{"compound": "AlCu3Hf5Ir2Sn4", "space_group": "Cmc21, no. 36", "system": "point defect V_{Cu}^{×}, Cu-rich conditions", "method": "r²SCAN", "ΔE_f [eV]": 0.77}